Compound & Symmetry & Method & Elastic stiffness C11 [GPa] & Elastic stiffness C12 [GPa] & Elastic stiffness C13 [GPa] & Elastic stiffness C22 [GPa] & Elastic stiffness C23 [GPa] & Elastic stiffness C33 [GPa] \\
\hline
In$_2$Se & C2/m & r²SCAN+rVV10 & 68.9 & 9.6 & 19.0 & 62.2 & 36.7 & 60.8 \\